First-principles data

compound	space group	case	method	remark	result
trigonal Hf₃S₃Se₂Te	P3m1, no. 156	-	DFT-LDA	doubtful: it includes the strain energy of another functional's geometry	energy of formation -1.38 eV/atom
Sc6Cu4AlIn	I4/mmm	-	PET-OMAD-S (machine-learned potential)	-	shear modulus (Hill average) 39.09 GPa; Young's modulus (Hill average) 101.3 GPa; highest zone-centre vibration of the computed cell 269.6 cm⁻¹; energy of mixing from Sc3Cu2Al and Sc3Cu2In in the P4/mmm structure 5.804 meV/atom; Poisson's ratio (Hill average) 0.296; longitudinal speed of sound in a polycrystal 5.111 km/s
tetragonal In₂SnPb	I4̄m2, no. 119	+2% [010] uniaxial strain	HSE	-	volume 28.1 Å³/atom
tetragonal WRh	P4/mmm, no. 123	-	LAK	-	volume 15.0 Å³/atom